First-principles data

Task: estimate the r2SCAN+rVV10 result for F on S's site in free-standing monolayer SnS (puckered) (remark: not checked against measurements).
Answer: formation energy in the neutral charge state with gas-phase F2 and α-S as references -1.43 eV

Task: estimate the rev-vdW-DF2 result for As on Sn's site in free-standing monolayer 1T-SnSe2 (remark: a lower bound, as the guest's own compounds aren't counted; not checked against measurements).
Answer: formation enthalpy of the neutral defect in the Sn-rich limit, with the As chemical potential set by solid As 1.35 eV and formation enthalpy of the neutral defect in the Se-rich limit, with the As chemical potential set by solid As 0.54 eV

Q: What does HSE06 give for free-standing 2H-MoS2 monolayer with Sc at the S site (remark: a lower bound, as the guest's own compounds aren't counted; not checked against measurements)?
A: The neutral-state formation energy at Mo-rich chemical potentials, with hexagonal close-packed scandium as the Sc source is 0.17 eV and the neutral-state formation energy at S-rich chemical potentials, with hexagonal close-packed scandium as the Sc source is 1.63 eV.

Task: estimate the r2SCAN+rVV10 result for intralayer interstitial H in free-standing monolayer HfSe2 (1T phase) (remark: depends on the cell's size; the same atoms are lower as another defect; not checked against measurements).
Answer: zero-charge defect formation energy, H2 gas reservoir 1.45 eV

Q: What does HSE06 give for adjacent substitutional niobium (on the tungsten site) and phosphorus (on the sulfur site) in free-standing monolayer 2H-WS2 (remark: a lower bound, as the guest's own compounds aren't counted; not checked against measurements)?
A: The formation energy when neutral (W-rich, with Nb from bcc Nb and P from black P) is 0.26 eV and the formation energy when neutral (S-rich, with Nb from bcc Nb and P from black P) is -1.11 eV.

Q: What does HSE06 give for CH occupying one Se site in an unsupported 1T-phase ZrSe2 monolayer (remark: depends on the cell's size; not checked against measurements)?
A: The formation energy when neutral (from graphite, H2 gas and solid Se) is 3.30 eV.

Task: estimate the r2SCAN+rVV10 result for vanadium on Mo's site in free-standing monolayer MoSi2N4 (remark: not checked against measurements).
Answer: formation energy of the neutral defect, referenced to bcc V and bcc Mo -0.08 eV

Q: What does r2SCAN+rVV10 give for zirconium adatom on a free-standing trigonal-prismatic (2H) MoSe2 monolayer (remark: the same atoms are lower as another defect; not checked against measurements)?
A: The neutral formation energy referenced to hcp Zr is 3.56 eV.

Q: What does r2SCAN+rVV10 give for the O_Te + O_Te defect pair, side by side in one Te plane, in free-standing 1L 2H-MoTe2 (remark: a lower bound, as the guest's own compounds aren't counted; not checked against measurements)?
A: The formation energy of the neutral defect under Mo-rich conditions, with μ_O referenced to O2 gas is -4.21 eV and the formation energy of the neutral defect under Te-rich conditions, with μ_O referenced to O2 gas is -3.55 eV.

Task: estimate the r2SCAN+rVV10 result for adjacent substitutional manganese (on the tungsten site) and oxygen (on the selenium site) in free-standing monolayer 2H-WSe2 (remark: a lower bound, as the guest's own compounds aren't counted; not checked against measurements).
Answer: E_f(q=0) (W-rich, Mn referenced to α-Mn, O referenced to O2 gas) -1.24 eV and E_f(q=0) (Se-rich, Mn referenced to α-Mn, O referenced to O2 gas) -2.05 eV

Q: What does rev-vdW-DF2 give for Al_Ge point defect in unsupported puckered 2D GeS (remark: not checked against measurements)?
A: The formation energy when neutral (from fcc Al and diamond-structure Ge) is -0.56 eV.

Q: What does HSE06 give for Sb on Hf's site in free-standing monolayer 1T-HfS2 (remark: a lower bound, as the guest's own compounds aren't counted; not checked against measurements)?
A: The formation enthalpy of the neutral defect in the Hf-rich limit, with the Sb chemical potential set by solid Sb is 5.29 eV and the formation enthalpy of the neutral defect in the S-rich limit, with the Sb chemical potential set by solid Sb is -0.03 eV.

Task: estimate the HSE06 result for substitutional Ti on the Mo site of freestanding single-layer Janus MoSSe (2H phase) (remark: not checked against measurements).
Answer: formation energy for charge state q = 0, with μ_Ti from hexagonal close-packed Ti and μ_Mo from body-centered cubic Mo -0.22 eV